Computed values

[DFT (PBE)] BAlSb2 in P-4m2, -1.2% axial strain in the [110] direction: mean transverse normal strain = 0.368 %